Calculated properties

Nb2SnC MAX phase [P63/mmc]; DFT-r2SCAN; mean coefficient of linear thermal expansion at 100 K: 4.7 ×10⁻⁶ K⁻¹; mean coefficient of linear thermal expansion at 200 K: 6.8 ×10⁻⁶ K⁻¹; mean coefficient of linear thermal expansion at 300 K: 7.6 ×10⁻⁶ K⁻¹; mean coefficient of linear thermal expansion at 400 K: 8.0 ×10⁻⁶ K⁻¹; mean coefficient of linear thermal expansion at 500 K: 8.2 ×10⁻⁶ K⁻¹; mean coefficient of linear thermal expansion at 700 K: 8.4 ×10⁻⁶ K⁻¹; vs experimental value: linear thermal expansion coefficient = 7.8 10⁻⁶/K (211 MAX phase, polycrystal, dilatometry)
Sr5V3O13 [P63/m]; DFT-r2SCAN; mean coefficient of linear thermal expansion at 100 K: 6.8 ×10⁻⁶ K⁻¹; mean coefficient of linear thermal expansion at 200 K: 10.2 ×10⁻⁶ K⁻¹; mean coefficient of linear thermal expansion at 300 K: 11.4 ×10⁻⁶ K⁻¹; mean coefficient of linear thermal expansion at 400 K: 12.0 ×10⁻⁶ K⁻¹; mean coefficient of linear thermal expansion at 500 K: 12.4 ×10⁻⁶ K⁻¹; mean coefficient of linear thermal expansion at 700 K: 12.7 ×10⁻⁶ K⁻¹
Hf2ON2 [I4/mmm]; DFT-r2SCAN; mean coefficient of linear thermal expansion at 1000 K: 2.3 ×10⁻⁶ K⁻¹; mean coefficient of linear thermal expansion at 1300 K: 2.4 ×10⁻⁶ K⁻¹
Al₂Ge₂O₇ [No. 15]; DFT-r2SCAN; mean coefficient of linear thermal expansion at 1300 K: 4.9 ×10⁻⁶ K⁻¹
Zn₂Ge₃O₈ [No. 212]; DFT-r2SCAN; mean coefficient of linear thermal expansion at 1000 K: 7.4 ×10⁻⁶ K⁻¹; mean coefficient of linear thermal expansion at 1300 K: 7.6 ×10⁻⁶ K⁻¹
MgAl₂Se₄ [No. 166]; r2SCAN+rVV10; mean coefficient of linear thermal expansion at 1000 K: 9.6 ×10⁻⁶ K⁻¹; mean coefficient of linear thermal expansion at 1300 K: 9.7 ×10⁻⁶ K⁻¹
ordered In₁.₅Ga₀.₅O₃ [No. 206]; DFT-r2SCAN; mean coefficient of linear thermal expansion at 100 K: 2.7 ×10⁻⁶ K⁻¹; mean coefficient of linear thermal expansion at 200 K: 5.9 ×10⁻⁶ K⁻¹; mean coefficient of linear thermal expansion at 300 K: 7.5 ×10⁻⁶ K⁻¹; mean coefficient of linear thermal expansion at 400 K: 8.2 ×10⁻⁶ K⁻¹; mean coefficient of linear thermal expansion at 500 K: 8.7 ×10⁻⁶ K⁻¹; mean coefficient of linear thermal expansion at 700 K: 9.1 ×10⁻⁶ K⁻¹
LaIrIn₅ [No. 123]; DFT-r2SCAN; mean coefficient of linear thermal expansion at 100 K: 10.3 ×10⁻⁶ K⁻¹; mean coefficient of linear thermal expansion at 200 K: 12.2 ×10⁻⁶ K⁻¹; mean coefficient of linear thermal expansion at 300 K: 12.6 ×10⁻⁶ K⁻¹; mean coefficient of linear thermal expansion at 400 K: 12.8 ×10⁻⁶ K⁻¹; mean coefficient of linear thermal expansion at 500 K: 12.9 ×10⁻⁶ K⁻¹; mean coefficient of linear thermal expansion at 700 K: 13.0 ×10⁻⁶ K⁻¹
rhombohedral In₂O₃; DFT-r2SCAN; mean coefficient of linear thermal expansion at 100 K: 2.0 ×10⁻⁶ K⁻¹; mean coefficient of linear thermal expansion at 200 K: 4.7 ×10⁻⁶ K⁻¹; mean coefficient of linear thermal expansion at 300 K: 6.2 ×10⁻⁶ K⁻¹; mean coefficient of linear thermal expansion at 400 K: 7.0 ×10⁻⁶ K⁻¹; mean coefficient of linear thermal expansion at 500 K: 7.4 ×10⁻⁶ K⁻¹; mean coefficient of linear thermal expansion at 700 K: 7.8 ×10⁻⁶ K⁻¹; vs experimental value: In2O3 (Ia-3): linear thermal expansion coefficient = 7.2 10⁻⁶/K (300 to 1273 K)
SrNi₂P₂ [No. 139]; DFT-r2SCAN; mean coefficient of linear thermal expansion at 100 K: 9.0 ×10⁻⁶ K⁻¹; mean coefficient of linear thermal expansion at 200 K: 12.2 ×10⁻⁶ K⁻¹; mean coefficient of linear thermal expansion at 300 K: 13.2 ×10⁻⁶ K⁻¹; mean coefficient of linear thermal expansion at 400 K: 13.6 ×10⁻⁶ K⁻¹; mean coefficient of linear thermal expansion at 500 K: 13.8 ×10⁻⁶ K⁻¹; mean coefficient of linear thermal expansion at 700 K: 13.9 ×10⁻⁶ K⁻¹
C [Fd-3m]; DFT-r2SCAN; mean coefficient of linear thermal expansion at 1300 K: 4.6 ×10⁻⁶ K⁻¹
chalcopyrite AgGaTe₂; r2SCAN+rVV10; mean coefficient of linear thermal expansion at 100 K: 4.6 ×10⁻⁶ K⁻¹; mean coefficient of linear thermal expansion at 200 K: 6.8 ×10⁻⁶ K⁻¹; mean coefficient of linear thermal expansion at 300 K: 7.4 ×10⁻⁶ K⁻¹; mean coefficient of linear thermal expansion at 400 K: 7.6 ×10⁻⁶ K⁻¹; mean coefficient of linear thermal expansion at 500 K: 7.7 ×10⁻⁶ K⁻¹; mean coefficient of linear thermal expansion at 700 K: 7.8 ×10⁻⁶ K⁻¹; vs experimental value: linear thermal expansion coefficient = 4.2 10⁻⁶/K